Computed values

Formula, System, Method, Remark, Result
BuPO3H2 adsorbed on amorphous SiO2 with 4.1 Si-CH3 per nm², "coverage 0.69 per nm², intact", r²SCAN+rVV10, "one small patch, and a learned potential made the glass", "shortest H···O hydrogen-bond distance in O-H···O, adsorbate as donor 1.90 angstrom; largest change in phosphorus-oxygen bond length on adsorption -0.015 angstrom; largest change in oxygen-hydrogen bond length on adsorption 0.013 angstrom"
SiH(NMe2)3 adsorbed on β-Si3N4(0001) with 6.0 OH and 6.0 NH per nm², "coverage 0.67 per nm², intact", r²SCAN+rVV10, "the surface is metastable, as it has a lower form", "shortest hydrogen bond donated by surface O-H groups, H···N distance 1.55 angstrom; largest change in silicon-nitrogen bond length on adsorption 0.062 angstrom; largest change in carbon-nitrogen bond length on adsorption 0.027 angstrom; largest change in carbon-hydrogen bond length on adsorption -0.011 angstrom"
adsorbed HI on amorphous Al₂O₃ at an OH coverage of 7.2 groups per nm², "coverage 0.90 per nm², intact", r²SCAN+rVV10, "one small patch, and a learned potential made the glass; the surface is metastable, as it has a lower form; at best metastable, as a reacted form is lower in r2SCAN+rVV10", "shortest I-H···O hydrogen bond length, from adsorbate H to acceptor O 1.77 angstrom; largest change in iodine-hydrogen bond length on adsorption 0.052 angstrom"
"acetylacetone (enol) adsorbed on Si(100)-(2×1), with one OH and one H on each dimer, and every OH on the same side of the row", "coverage 0.85 per nm², intact", r²SCAN+rVV10, "at best metastable, as a reacted form is lower in r2SCAN+rVV10", "min. d(H···O), H-bond with surface O-H as the donor 1.65 angstrom; largest change in oxygen-hydrogen bond length on adsorption -0.030 angstrom"